Computed values

| Crystal | System | Theory | Remark | E_FS − E(DB⁰) − E(HCl, gas) [eV] |
|---|---|---|---|---|
| three-coordinated Si defect (2 × Si, 1 × O neighbors) near the interface of Si(001) with Al2O3 | 0.6 Å into the Si from interface 2, the lower (001) face of Si against Al2O3, total charge 0, reaction: Si• + HCl → Si-Cl + H | RPBE | one path at one site in one model; the released atom ends up bonded, not free; an end point may not be fully relaxed; the path dips below its end; not checked against measurements | 0.40 |